We ran r2SCAN+rVV10 on cubic ZrO$_2$(111) covered by C15 YPt$_2$(111) and found that its minimum distance across the interface d$_{min}$ is 2.17 Å and its interface dipole potential is -0.204 eV.
We ran r2SCAN+rVV10 on 6H SiC(0001)B covered by orthorhombic ZnGeN$_2$(100) and found that its minimum distance across the interface d$_{min}$ is 1.56 Å.